First-principles data

| Crystal | Case | Theory | Remark | Result |
|---|---|---|---|---|
| clean (110) surface of tungsten | reaction SiMe3(NHSiMe3) → hmds* + H* (by N-H scission; SiMe3(NHSiMe3) = hexamethyldisilazane), surface cell area 1.13 nm², p = 10 Pa | transition-state theory on rev-vdW-DF2//r²SCAN+rVV10 | this method missed its lab check on sticking probabilities; assumes that the H is carried off; with estimated vibrations | log10 of the net rate per site in s⁻¹ at 150 °C, ignoring competing reactions -0.8; log10 of the net rate per site in s⁻¹ at 250 °C, ignoring competing reactions -1.2; log10 of the net rate per site in s⁻¹ at 350 °C, ignoring competing reactions -1.5; log10 of the net rate per site in s⁻¹ at 450 °C, ignoring competing reactions -1.7 |
| perovskite SrHfO3 | (001) film at 0% biaxial strain, space group Pnma, pseudocubic axes a ≤ b | DFT-PBEsol | not checked against measurements | unit-cell edge length a 4.071 angstrom; b-axis lattice constant 4.071 angstrom; unit cell parameter c 4.074 angstrom; cell volume per formula unit 67.52 Å³; average cation–anion–cation bond angle between linked octahedra 156.5 degrees; maximum absolute deviation of the lattice angles α, β, γ from 90° 0.4 degrees |
| the gas-phase reaction ZnH(OMe) → ZnH2 + HCHO | - | ωB97M(2)//PBE0-D3(BJ) | not checked against measurements | ΔH‡ (298 K), one step 156.3 kJ/mol |
| sphalerite TeZn | carbon incorporated on the zinc sublattice | r²SCAN+rVV10 with HSE06 band edges | spin-orbit coupling matters here, and is left out | transition level ε(+1/0) measured from the VBM 0.53 eV; transition level ε(+1/0) measured down from the CBM 1.80 eV; transition level ε(0/-2) measured from the VBM 1.67 eV; transition level ε(0/-2) measured down from the CBM 0.65 eV |
| vapor-phase ligand metathesis of MoCl$_5$ with BH$_3$ giving MoHCl$_4$ and BH$_2$Cl | - | PBE0-D3(BJ)//ωB97X-D3(BJ) | not checked against measurements | ΔH$_r$(T = 298 K) -45.0 kJ/mol |
| amorphous SiO2 with 4.1 OH per nm² | reaction Mo(CO)6 → Mo(CO)5* + CO at a full inhibitor layer of 2,2,6,6-tetramethyl-3,5-heptanedione (enol) (bound by Hthd + OH* → C11H19O2* + H2O; 1.4 per nm²), 1.45 nm² cell | optB88-vdW//r²SCAN+rVV10 | not checked against measurements; an unconfirmed saddle; one patch of a glass that a learned potential made; the reference layer relaxed to a lower form; the slab has a lower form | saddle-point energy relative to the isolated reactants 1.04 eV; ΔE‡ (from the adsorbed state) 1.80 eV; ΔE$_{TS}$, inhibited minus uninhibited surface, each at its best site 0.89 eV |
| BPSG (Si$_{28}$B$_6$P$_4$O$_{75}$ model, Si:B:P = 14:3:2) | reaction B-O + H2O → B-OH + H-O of one molecule with one B-O bond, at one B–O–Si linkage of 149° chosen for a low-energy product, scissile bond 1.36 Å, 3 O around the attacked B, 1 B and 1 Si around the leaving O | r²SCAN+rVV10 | this method missed its lab check on reaction energies; the glass is a bond-switching model; other bonds change too | reaction energy ΔE referenced to the isolated molecule and the bare glass, negative if favorable -0.92 eV |
| H-covered Ir(100) at a coverage of 20.4 H atoms/nm², starting from the clean surface | in-plane supercell area: 1.18 nm2 | RPBE//r²SCAN+rVV10 | r2SCAN+rVV10 missed its lab check on level shifts | surface work function 4.91 eV; work function shift with respect to the unmodified surface -0.49 eV |
| a-Al$_2$O$_3$ with an OH site density of 7.2 sites/nm² | reaction C5H7O2* + H* → Hacac at a full inhibitor layer of acetylacetone (enol) (bound by Hacac + OH* → C5H7O2* + H2O; 3.6 per nm²), 1.11 nm² periodic slab model | transition-state theory on optB88-vdW//r²SCAN+rVV10 | r2SCAN+rVV10 missed its lab check on layers' densities and losses; one patch of a glass that a learned potential made; the slab has a lower form | Arrhenius parameter E$_a$ for the forward rate constant at 250 °C 1.09 eV; 250 °C rate constant in the forward direction, as log10(k/s⁻¹) 2.8; log10 of the rate constant of the reverse reaction in s⁻¹ at 250 °C 7.5; log10[k$_{des}$(product) (s⁻¹)] at 250 °C 12.3 |
| NH$_2$/NH-terminated amorphous Si$_3$N$_4$ (4.3 NH$_2$/nm², 4.3 NH/nm²) | reaction N-H* + HfCp2Me2 → N-Hf(C5H5)2Me* + CH4 (HfCp2Me2 = bis(cyclopentadienyl)dimethylhafnium) at a full inhibitor layer of acetic acid (bound by AcOH + NH2* → C2H3O2* + NH3; 4.3 per nm²), less one molecule per cell,, surface cell area 1.16 nm², p = 10 Pa | transition-state theory on optB88-vdW//r²SCAN+rVV10 | not checked against measurements; its edge-sharing tetrahedra may be unusually reactive; one patch of a glass that a learned potential made; the slab has a lower form; with estimated vibrations | Arrhenius activation energy at 250 °C, relative to the adsorbed state 1.60 eV; log k (base 10, k in s⁻¹) for the surface reaction from the adsorbed state at 250 °C -4.8; log10 of the rate constant of the reverse reaction in s⁻¹ at 250 °C -10.1; log10[k$_{des}$(product) (s⁻¹)] at 250 °C 12.4; log10 of the reactive sticking probability at 250 °C -12.8 |
| gas-phase reaction Si2H6 → SiH3SiH + H2 | - | r²SCAN-D4//PBE0-D3(BJ) | not checked against measurements; the program warned about an electronic state | ΔH$_r$(T = 298 K) 247.1 kJ/mol |
| Mg and Hf co-doped wurtzite GaN (16.7% and 16.7% of cation sites, respectively) | (0001) film, equibiaxial strain -2%, one SQS realization, cell contents Ga$_{32}$Mg$_8$Hf$_8$N$_{48}$ | r²SCAN+rVV10 | this method missed its lab check | ε$_∞$,⊥ 5.51; ε$_∞$,∥ 5.76 |
| Pca21-phase Hf$_{0.5}$Zr$_{0.5}$O$_2$ doped with 3.12% Al and 3.12% Sc (cation-site basis) and containing 1.56% compensating O vacancies (O-site basis) | stress-free, Hf$_{15}$Zr$_{15}$AlScO$_{63}$ SQS supercell, one configuration | DFT-PBEsol | - | mean strain-clamped static permittivity, electronic plus ionic 24.4; κ along the long axis a (static, fixed strain) 20.6; strain-clamped static dielectric constant ε$_{bb}$ 26.3; static dielectric constant along the polar c axis at fixed strain 26.4 |
| a free-standing (100) film of 8 cation layers cut from tetragonal (P42/nmc) Hf0.5Zr0.5O2 | indexed on a 3.6 × 3.6 × 5.2 Å cell, Hf and Zr in alternate planes, with 4 H2O taken up on each face per 37 Å² cell | LDA on r²SCAN+rVV10 geometries | not checked against measurements | relative energy ΔE taking the bulk m-phase (P21/c) and isolated H$_2$O at 0 K as zero -185.9 meV per cation; polymorph energy of the bulk from which the slab was cut, measured from the monoclinic (P21/c) bulk 84.5 meV per cation |
| pristine (100) surface of TiN | reaction [C4H7O]* + HfCl4 → Cl* + [C4H7O]HfCl3* at a full inhibitor layer of butanal (bound by butanal → C4H7O* + ½ H2; 5.6 per nm²), 1.78 nm² periodic slab model | rev-vdW-DF2//r²SCAN+rVV10 | not checked against measurements; from a constrained structure, not a true saddle; its electronic state is in doubt | ΔE‡ (from the adsorbed state) 1.41 eV |
| O-covered Ru(10$\bar{1}$0) at a coverage of 6.5 O atoms/nm², starting from the clean surface | removal of one surface atom as RuO4(g), in-plane supercell area: 0.92 nm2 | RPBE//r²SCAN+rVV10 | not checked against measurements; an upper bound; r2SCAN+rVV10's magnetism here may be an artefact | E$_{removal}$ (easiest site found, any ligands from the surface) 6.46 eV |